We ran ωB97M-V//r2SCAN+rVV10 on HfCl4 adsorbed on a full inhibitor layer of pinacolborane (bound by HBpin + H* → BC6H12O2* + H2; 3.3 per nm²), less one molecule per cell, on amorphous HfO2 with 6.7 OH per nm² (1.19 nm² cell) (remark: not checked against measurements; it binds more strongly between the inhibitors; one patch of a glass that a learned potential made) and found that its adsorption energy of the intact molecule, negative when bound is -0.66 eV.